DFT results

amorphous InGaZnO4 generated with a cooling rate of 270 K/ps, In atom (with a share of the trapped electrons; neighbours O at 2.20, 2.23 and 2.25 Å; nearest metal Zn at 2.69 Å; 4.03 Å from the defect) at interstitial H (charge -1; as a hydroxyl; nearest metals Zn at 2.5 Å, Ga at 2.8 Å, In at 2.9 Å, Zn at 3.0 Å and Ga at 3.1 Å) | DFT-r2SCAN (remark: such values missed their lab check, which had only other elements; a learned potential made the glass; metals trap two of the electrons, and in HSE06 such forms are almost never as stable as charge +1; includes a lasting rearrangement of the glass) | ¹¹⁵In NMR quadrupolar coupling parameter C_Q -388 MHz | asymmetry parameter η of the electric field gradient tensor 0.28